{"formula": "KHf2S4", "sg": "Pmmn, #59", "xc": "r2SCAN meta-GGA", "shear modulus [GPa]": 23, "modulus of elasticity [GPa]": 59}
{"formula": "Mg8Zr16N24H", "sg": "P1, #1", "case": "no spin", "xc": "r2SCAN meta-GGA", "E_f [eV per atom]": -1.67}
{"formula": "yttrium oxytungstate (Y2WO6)", "sg": "P212121, #19", "xc": "r2SCAN+rVV10", "ρ [g cm⁻³]": 6.56, "signed distance to the hull of all other phases (positive above) [meV per atom]": 22, "cohesive energy (E_coh) [eV per atom]": 7.15, "experiment": "Y2WO6 (P21/m): density 6630 kg/m³"}
{"formula": "K2Ag8MnAl5F28", "sg": "P2/m, #10", "xc": "HSE06 hybrid DFT", "calculated Eg (direct) [eV]": 3.28, "calculated Eg (with SOC) [eV]": 3.22}
{"formula": "CsMg2(BF4)5", "sg": "P-1, #2", "xc": "r2SCAN meta-GGA", "shear modulus [GPa]": 5, "modulus of elasticity [GPa]": 13}
{"formula": "MgCu6Ga6", "sg": "Immm, #71", "xc": "r2SCAN meta-GGA", "E_f [eV per atom]": -0.13}
{"formula": "cubic K2Sn2O3", "xc": "r2SCAN meta-GGA", "B0 [GPa]": 27}
{"formula": "CuAg5", "sg": "P4/mmm", "xc": "r2SCAN meta-GGA", "volume [Å3/atom]": 16.3}
{"formula": "YPt12Zn3", "sg": "Im-3m, #229", "case": "(1 1 1)-oriented surface", "xc": "r2SCAN meta-GGA", "surface energy [J/m2]": 1.57}
{"formula": "O3-NaScO2", "sg": "R-3m, #166", "xc": "r2SCAN meta-GGA", "ρ [g cm⁻³]": 3.56, "signed distance to the hull of all other phases (positive above) [meV per atom]": -195, "cohesive energy (E_coh) [eV per atom]": 5.81}
{"formula": "NaWS4", "sg": "P1, #1", "xc": "r2SCAN+rVV10", "ρ [g cm⁻³]": 4.37, "cohesive energy (E_coh) [eV per atom]": 4.41}
{"formula": "Ti4GaGe3Sb3Te", "sg": "P-4m2, #115", "xc": "r2SCAN meta-GGA", "volume [Å3/atom]": 19.5}
{"formula": "La2AlVO6", "sg": "C2/m, #12", "xc": "HSE06 hybrid DFT", "magnetic moment per atom [μB per atom]": 0.00}
{"formula": "Pb6Sc7Hf8N12", "sg": "P-3m1", "case": "(0001) surface", "xc": "r2SCAN meta-GGA", "surface energy [J/m2]": 0.09}
{"formula": "KAl3As2S2", "sg": "I-4m2, #119", "xc": "r2SCAN+rVV10", "ρ [g cm⁻³]": 3.03, "signed distance to the hull of all other phases (positive above) [meV per atom]": 73, "cohesive energy (E_coh) [eV per atom]": 4.05}
{"formula": "VWMn2Fe2AlSi", "sg": "P-4m2, #115", "case": "(1 1 1)-oriented surface, no spin", "xc": "r2SCAN meta-GGA", "surface energy [J/m2]": 3.48}
{"formula": "V5N6", "sg": "P63/mcm, #193", "xc": "r2SCAN meta-GGA", "ρ [g cm⁻³]": 5.76, "signed distance to the hull of all other phases (positive above) [meV per atom]": 59, "cohesive energy (E_coh) [eV per atom]": 5.91, "N(EF) [per eV per atom]": 0.25}
{"formula": "rhodium phosphate (RhPO4)", "sg": "Cmcm, #63", "xc": "r2SCAN meta-GGA", "volume [Å3/atom]": 10.6}
{"formula": "Bi2Ge2O7", "sg": "Fd-3m, #227", "xc": "G₀W₀@r2SCAN (with r2SCAN's spin-orbit coupling added)", "calculated Eg^dir (G0W0+SOC) [eV]": 4.13, "calculated Eg,dir − Eg (G0W0+SOC) [eV]": 0.17}
{"formula": "LiBaAlTe3", "sg": "Cmcm, #63", "xc": "r2SCAN meta-GGA", "magnetic moment per atom [μB per atom]": 0.00}
{"formula": "Rb2Li3CuSeS2", "sg": "C2/m, #12", "xc": "rev-vdW-DF2", "volume [Å3/atom]": 20.8}
{"formula": "HfAs2O5", "sg": "C2/c, #15", "xc": "r2SCAN meta-GGA", "magnetic moment per atom [μB per atom]": 0.00}
{"formula": "Tl2CuVSe4", "sg": "C2, #5", "xc": "r2SCAN+rVV10", "volume [Å3/atom]": 25.8}
{"formula": "SrCoN", "sg": "P42/mmc, #131", "xc": "r2SCAN meta-GGA", "ρ [g cm⁻³]": 5.26, "signed distance to the hull of all other phases (positive above) [meV per atom]": 10, "cohesive energy (E_coh) [eV per atom]": 4.35, "N(EF) [per eV per atom]": 0.06}